Computed values

Crystal	Symmetry	System	Method	Remark	Result
Y2Co5P2	#123	-	MGGAC	-	density of states within about 0.2 eV of the Fermi level 0.383 states/eV per atom; spin polarisation near the Fermi level 12.69 %; largest spin moment on one atom 1.500 μB
MnFePt2Ni4	#25	+1.6% biaxial strain parallel to (001)	GGA-PBEsol	-	density of states within about 0.2 eV of the Fermi level 0.839 states/eV per atom; spin polarisation near the Fermi level -21.10 %; largest spin moment on one atom 3.376 μB; energy relative to the unstrained cell 5.075 meV/atom; mean in-plane stress, positive in tension 4.144 GPa
NiCuAl2	#123	+1% biaxial strain parallel to (001)	TM	-	density of states within about 0.2 eV of the Fermi level 0.243 states/eV per atom; mean Fermi velocity 8.859 10⁵ m/s; energy relative to the unstrained cell 1.208 meV/atom; mean in-plane stress, positive in tension 1.808 GPa
MoMnIrGe	#216	-2% uniaxial deformation along [001]	GGA-PBEsol	doubtful	density of states within about 0.2 eV of the Fermi level 0.338 states/eV per atom; mean Fermi velocity 3.386 10⁵ m/s; spin polarisation near the Fermi level 43.22 %; largest spin moment on one atom 2.618 μB; magnetocrystalline anisotropy (positive for an easy axis) -0.078 meV/atom; magnetocrystalline anisotropy per volume (positive for an easy axis) -0.915 MJ/m³
HfFe6Ir	P4/mmm	on the lattice of VFe6Ir	WC	-	density of states within about 0.2 eV of the Fermi level 0.811 states/eV per atom; spin polarisation near the Fermi level -3.15 %; largest spin moment on one atom 2.432 μB; orbital moment of the most magnetic element 0.081 μB
Co3Bi	#139	-	WC	-	density of states within about 0.2 eV of the Fermi level 1.527 states/eV per atom; mean Fermi velocity 1.869 10⁵ m/s; spin polarisation near the Fermi level -51.77 %; largest spin moment on one atom 1.387 μB
SrAu4In2	#139	-	N12	-	density of states within about 0.2 eV of the Fermi level 0.306 states/eV per atom
Ag2CuIn2	#12	+1.5% biaxial strain parallel to (010)	DFT-LDA	-	density of states within about 0.2 eV of the Fermi level 0.284 states/eV per atom; energy relative to the unstrained cell 3.935 meV/atom; mean in-plane stress, positive in tension 2.097 GPa
MoAu2	#63	same cell size and shape as MoPd2	r²SCAN	-	density of states within about 0.2 eV of the Fermi level 0.748 states/eV per atom
MoCo3Si4	#146	-	LAK	-	density of states within about 0.2 eV of the Fermi level 0.659 states/eV per atom
V6RuCo	#200	-	rev-vdW-DF2	-	density of states within about 0.2 eV of the Fermi level 0.898 states/eV per atom
Cr5Ru3	#65	same cell size and shape as Cr5Fe3	mTASK	-	density of states within about 0.2 eV of the Fermi level 0.896 states/eV per atom
V2IrNi2Si4	#156	+2% uniaxial deformation along [0001]	vdW-DF-C09	-	density of states within about 0.2 eV of the Fermi level 0.573 states/eV per atom; spin polarisation near the Fermi level 39.48 %; largest spin moment on one atom 0.636 μB
Ni2CuIn5	Imm2	at 12 GPa	N12	-	density of states within about 0.2 eV of the Fermi level 0.373 states/eV per atom
Mg3Ag2P2S	P4/mmm	at 16 GPa	WC	-	density of states within about 0.2 eV of the Fermi level 0.406 states/eV per atom
Nb2NiBi	#11	-	GGA-PBEsol	-	density of states within about 0.2 eV of the Fermi level 0.835 states/eV per atom